hexagonal AuNbB [No. 189]; HSE06; calculated band gap 0.00 eV
trigonal SbGa3N3As [No. 156]; HSE06; calculated band gap 0.00 eV
Ti3Mo3RhCu [R3]; N12; calculated band gap 0.00 eV
triclinic Bi3AgS6 [No. 2]; r²SCAN; calculated band gap 0.00 eV